Computed values

When VTi₂C₃ [P-3m1, No. 164] is calculated with r2SCAN meta-GGA, the net magnetic moment μ is 0.0 μB per atom.

When Zr₃Se₄ [Cmmm, No. 65] is calculated with r2SCAN meta-GGA, the net magnetic moment μ is 0.0 μB per atom.

When Ca5Au2 [C2/c] is calculated with r2SCAN meta-GGA, the net magnetic moment μ is 0.0 μB per atom.

We ran r2SCAN meta-GGA on Ga₂CaLi₃ [C2/m, No. 12] and found that its net magnetic moment μ is 0.0 μB per atom.